First-principles data

SevenNet-0 (machine-learned potential) run on Ni₂AuSi (P4/mmm) finished: energy of formation = -0.17 eV per atom